* Ca₅Bi₂O₂ [#123]: PBEsol (remark: doubtful) static dielectric constant κ 24.8
* Co₂PdNi [#187]: r2SCAN (remark: without LO-TO splitting) highest Γ-point phonon frequency 272 cm⁻¹
* Hf₄NbCN₄ [#160], neutral vacant hafnium site (site 4 of 4), 30-atom supercell, elemental reference states: r2SCAN (remark: doubtful) defect formation energy 1.62 eV
* KNa4I5 [I4/mmm]: r2SCAN computed energy gap 4.33 eV